Simulation summary

Q: What does PBE give for yttrium scandium gallium nitride (YSc2GaN4) [I-4m2, no. 119]?
A: The calculated Eg^dir is 0.669 eV.